First-principles data

Ti2CTe2 (space group I4/mmm) was studied in rev-vdW-DF2, where its lattice constant a equals 4.134 Å, its lattice constant c equals 13.06 Å, its density equals 5.401 g/cm³, its mean distance to the nearest neighbour equals 2.380 Å and its mean spacing of the layers equals 6.530 Å. Within revPBE, a neutral lead vacancy (VPb) (site 1 of 2) in HfO₆Pb₂Zr (space group R3m) (30-atom supercell, elemental reference states) (remark: doubtful: it includes the strain energy of another functional's geometry) is found to have a formation energy of 4.29 eV. A magnesium substitutional on lithium (MgLi) (next to 6 Li, 3 P and 3 Sb) in LaLi₃PSb (space group P3m1) (16.7% Mg doping) was studied in PBE, where its lattice constant a equals 4.433 Å, its lattice constant c equals 7.220 Å, its mean distance from the doped site to its 12 nearest neighbours equals 2.924 Å and its change in volume per atom equals 0.087 %. Within r²SCAN, Ge₂Mn₃Pd₃Si (space group P6̄2m) is found to have a formation energy of -0.48 eV per atom. An arsenic substitutional on oxygen (AsO) in a sheet of OSn (25% As doping) was studied in PBE (remark: doubtful), where its work function equals 3.69 eV. Within r²SCAN+D3(BJ), S₃TeZn₄ (space group Amm2) is found to have a volume of 21.2 Å³ per atom. Within CHGNet 0.3.0 (machine-learned potential), the (1 1 0) surface of sinoite (N₂OSi₂) (4.7 Å thick layer) is found to have a surface energy of 1.56 J/m². the CoGePtSi (0 0 1) surface (space group P2₁) (11.0 Å thick layer) was studied in PBE, where its work function equals 5.23 eV.